Simulation summary

At the DFT-r2SCAN level, rhombohedral YPd4Cu2Si (R-3m, rhombohedral) (under biaxial strain of +1.5% in the (0001) plane) shows an out-of-plane strain ε⊥ for the (0001) orientation of -1.650 %.
According to DFT-r2SCAN, LiNbO3-type TiMnO3 (under biaxial strain of -1.6% in the (0001) plane) has an out-of-plane strain ε⊥ for the (0001) orientation of 1.545 %.
At the DFT-HSE06 level, rhombohedral CdGa4Sb4Se (R3m, rhombohedral) (under biaxial strain of +1.6% in the (0001) plane) shows an out-of-plane strain ε⊥ for the (0001) orientation of -0.745 %.
At the DFT-r2SCAN level, trigonal Hg3Zn5S6Se2 (P3m1, trigonal) (under biaxial strain of +1.6% in the (0001) plane) shows an out-of-plane strain ε⊥ for the (0001) orientation of -1.109 %.
According to DFT-HSE06, rhombohedral Sr2SiGeH12 (R-3m, rhombohedral) (under biaxial strain of +2.4% in the (0001) plane) has an out-of-plane strain ε⊥ for the (0001) orientation of -0.445 %.
At the DFT-PBEsol level, rhombohedral La2Fe17 (R-3m, rhombohedral) (under biaxial strain of -1% in the (0001) plane) shows an out-of-plane strain ε⊥ for the (0001) orientation of 0.972 %.
According to DFT-PBEsol, hexagonal NbCo2 (P63/mmc, hexagonal) (under biaxial strain of -1.6% in the (0001) plane) has an out-of-plane strain ε⊥ for the (0001) orientation of 1.259 %.
According to r2SCAN+rVV10, Ta2MoSe4Te2 (P3m1) (+1.5% biaxial strain in the (0001) plane) has an out-of-plane strain ε⊥ for the (0001) orientation of -0.442 %.
At the rev-vdW-DF2 level, trigonal V2CrS4Se2 (P3m1, trigonal) (under biaxial strain of +1.5% in the (0001) plane) shows an out-of-plane strain ε⊥ for the (0001) orientation of -0.822 %.
At the DFT-r2SCAN level, trigonal CdHgSSe (P3m1, trigonal) (under biaxial strain of -0.8% in the (0001) plane) shows an out-of-plane strain ε⊥ for the (0001) orientation of 0.741 %.
According to DFT-r2SCAN, dhcp aluminum (under biaxial strain of +0.75% in the (0001) plane) has an out-of-plane strain ε⊥ for the (0001) orientation of -0.356 %.
At the r2SCAN+D3(BJ) level, TiPt2S2Se4 (P-3m1) (-1% biaxial strain in the (0001) plane) shows an out-of-plane strain ε⊥ for the (0001) orientation of 1.695 %.
According to DFT-r2SCAN, rhombohedral W2Ru5 (R-3m, rhombohedral) (under biaxial strain of -1.2% in the (0001) plane) has an out-of-plane strain ε⊥ for the (0001) orientation of 0.779 %.
According to DFT-r2SCAN, TiP-type HfAs (under biaxial strain of +1% in the (0001) plane) has an out-of-plane strain ε⊥ for the (0001) orientation of -0.935 %.
At the DFT-HSE06 level, 87R-silicon carbide (R3m, rhombohedral) (under biaxial strain of +0.8% in the (0001) plane) shows an out-of-plane strain ε⊥ for the (0001) orientation of -0.159 %.
At the r2SCAN+rVV10 level, Nb4WSe10 (R3m) (+1.5% biaxial strain in the (0001) plane) shows an out-of-plane strain ε⊥ for the (0001) orientation of -0.662 %.